We ran r2SCAN + Landauer transport on the Σ25 (430)[001] symmetric tilt grain boundary in CsCl-type NiAl (remark: this method missed its lab check on pure metals' clean boundaries; may depend on the cell's size) and found that its specific resistance (resistance × area) is 0.468 fΩ m², its average reflection probability R is 32.5 % and its area-normalized Landauer conductance is 0.6938 ×10¹⁵ S/m².

We ran PBEsol with spin–orbit coupling + Landauer transport on the Σ41 (443)[1-10] symmetric tilt grain boundary in bcc W (remark: the same calculation in r2SCAN missed its lab check) and found that its specific resistance (resistance × area) is 1.78 fΩ m², its average reflection probability R is 58.4 % and its area-normalized Landauer conductance is 0.3287 ×10¹⁵ S/m².